Computed values

Task: estimate the HSE06 on r2SCAN geometries result for an O atom (bonded to 2 In, 1 Ga and 1 Zn; to 1 In, 1 Ga and 2 Zn without the defect; 3.54 Å from the defect) at an O vacancy (charge +2; the missing O was bonded to 2 In and 2 Zn; nearest metals In at 2.2 Å, In at 2.4 Å, Zn at 2.7 Å, Zn at 2.9 Å and Zn at 3.1 Å) in InGaZnO4 (amorphous, quench rate = 270 K/ps) (remark: such values missed their lab check; a learned potential made the glass).
Answer: nuclear quadrupole coupling constant C_Q of ¹⁷O -2.28 MHz